DFT results

At the r2SCAN meta-GGA level, W migration in bulk Ru (remark: this method missed its lab check) shows a migration barrier of the W_Ru–V_Ru complex of 2.46 eV.